Crystal, Space group, Method, Heyd–Scuseria–Ernzerhof (HSE06) energy gap Eg [eV]
Fe2GeMn3O8, "R3m, #160", HSE06, 1.25